{"compound": "SrRuF6", "space_group": "C2", "method": "DFT (r2SCAN)", "remark": "without LO-TO splitting", "top zone-centre optical mode [cm-1]": 627}
{"compound": "Mg3Si2O5(OH)4", "space_group": "P31m", "method": "r2SCAN+rVV10", "remark": "without LO-TO splitting", "top zone-centre optical mode [cm-1]": 3850}
{"compound": "Ba(IO3)2·H2O", "space_group": "C2/c", "method": "DFT (r2SCAN)", "remark": "has imaginary modes; without LO-TO splitting", "top zone-centre optical mode [cm-1]": 3584}
{"compound": "N2O3Zr3", "space_group": "Cmcm", "method": "DFT (r2SCAN)", "remark": "without LO-TO splitting", "top zone-centre optical mode [cm-1]": 708}